dissociation step *CC(O)CC(C)O → *CC(C)O + *CCO on the (321) facet of Mo
functional: harmonic transition-state theory on rev-vdW-DF2
remark: this method missed its lab check on barriers
decadic logarithm of the forward rate coefficient in s⁻¹ at 200 °C: 1.5
decadic logarithm of the forward rate coefficient in s⁻¹ at 300 °C: 3.7
decadic logarithm of the forward rate coefficient in s⁻¹ at 400 °C: 5.2
common logarithm of the rate constant of the back reaction in s⁻¹ per site, at 300 °C and unit coverages: 1.0

dissociation of adsorbed TiI₄ into adsorbed TiI₃ and adsorbed I on the Si-terminated (021) surface of C49-TiSi₂ (indexed with a < c < b)
functional: harmonic transition-state theory on optB88-vdW//rev-vdW-DF2
remark: the same calculation in rev-vdW-DF2 missed its lab check on barriers; the surface itself rearranges; the saddle has no imaginary mode on a rigid slab; it probably has a faster way to split
decadic logarithm of the forward rate coefficient in s⁻¹ at 200 °C: 11.6
decadic logarithm of the forward rate coefficient in s⁻¹ at 300 °C: 11.8
decadic logarithm of the forward rate coefficient in s⁻¹ at 400 °C: 12.0

bond scission of adsorbed CH₃CH(CH₃)N that gives CH₃C(CH₃)N* and H* on nickel (111)
functional: harmonic transition-state theory on rev-vdW-DF2
remark: this method missed its lab check on barriers
decadic logarithm of the forward rate coefficient in s⁻¹ at 200 °C: 6.7
decadic logarithm of the forward rate coefficient in s⁻¹ at 300 °C: 7.8
decadic logarithm of the forward rate coefficient in s⁻¹ at 400 °C: 8.7
common logarithm of the rate constant of the back reaction in s⁻¹ per site, at 300 °C and unit coverages: 5.5

surface reaction CH₂CC_ads → CH₂C_ads + C_ads at the Al-terminated (110) surface of Al₃Ti
functional: harmonic transition-state theory on rev-vdW-DF2
remark: this method missed its lab check on barriers; the saddle has no imaginary mode on a rigid slab
decadic logarithm of the forward rate coefficient in s⁻¹ at 200 °C: 1.7
decadic logarithm of the forward rate coefficient in s⁻¹ at 300 °C: 3.6
decadic logarithm of the forward rate coefficient in s⁻¹ at 400 °C: 4.9
common logarithm of the rate constant of the back reaction in s⁻¹ per site, at 300 °C and unit coverages: 7.9

the reaction Co(tmeda)Cl2* → Co(CH3N(CH2)CH2CH2N(CH3)CH3)Cl2* + H* on Si-terminated CoSi2(111), tmeda: tetramethylethylenediamine
functional: harmonic transition-state theory on optB88-vdW//rev-vdW-DF2
remark: the same calculation in rev-vdW-DF2 missed its lab check on barriers
decadic logarithm of the forward rate coefficient in s⁻¹ at 200 °C: 2.9
decadic logarithm of the forward rate coefficient in s⁻¹ at 300 °C: 4.6
decadic logarithm of the forward rate coefficient in s⁻¹ at 400 °C: 5.8
common logarithm of the rate constant of the back reaction in s⁻¹ per site, at 300 °C and unit coverages: 4.5
log10 of the reaction probability per gas-surface collision at 300 °C: 0.0

dissociation of adsorbed 1,3-cyclohexadiene into adsorbed cyclo[CH₂CHCHCHCHCH] and adsorbed H on Rh(111), chd: 1,3-cyclohexadiene
functional: harmonic transition-state theory on RPBE//rev-vdW-DF2
remark: the saddle is mainly another motion than the bond's breaking
decadic logarithm of the forward rate coefficient in s⁻¹ at 200 °C: 10.0
decadic logarithm of the forward rate coefficient in s⁻¹ at 300 °C: 10.5
decadic logarithm of the forward rate coefficient in s⁻¹ at 400 °C: 10.9
common logarithm of the rate constant of the back reaction in s⁻¹ per site, at 300 °C and unit coverages: 5.6
log10 of the reaction probability per gas-surface collision at 300 °C: -1.7

reaction Ti(N(CH3)2)2(NH3)Cl* → Ti(N(CH3)2)2(NH2)Cl* + H* on N/Ti-terminated TiN(100)
functional: harmonic transition-state theory on optB88-vdW//rev-vdW-DF2
remark: the same calculation in rev-vdW-DF2 missed its lab check on barriers
decadic logarithm of the forward rate coefficient in s⁻¹ at 200 °C: 5.9
decadic logarithm of the forward rate coefficient in s⁻¹ at 300 °C: 6.8
decadic logarithm of the forward rate coefficient in s⁻¹ at 400 °C: 7.5
common logarithm of the rate constant of the back reaction in s⁻¹ per site, at 300 °C and unit coverages: 0.6

the reaction SiFCH3* → CH3* + SiF* on Si-terminated tetragonal MoSi2(112)
functional: harmonic transition-state theory on optB88-vdW//rev-vdW-DF2
remark: the same calculation in rev-vdW-DF2 missed its lab check on barriers
decadic logarithm of the forward rate coefficient in s⁻¹ at 200 °C: -0.7
decadic logarithm of the forward rate coefficient in s⁻¹ at 300 °C: 1.6
decadic logarithm of the forward rate coefficient in s⁻¹ at 400 °C: 3.2